4H-CSi, substitutional Ag impurity at the Si site, 4H polytype, hexagonal (h) Si site, charge -1, 2 unpaired electrons; HSE06 (partly with r2SCAN force constants) + T-matrix (remark: not checked against measurements; the defect's scattering is probably a little low; a charged defect's resonance can depend on the cell's size; leaves out scattering by the defect's spin or reorientation; rough, as its electronic state depends on the k-points; the force constants are rough); lowest resonant phonon-scattering frequency, sharp or broad, from the scattering phase shifts: 3.2 THz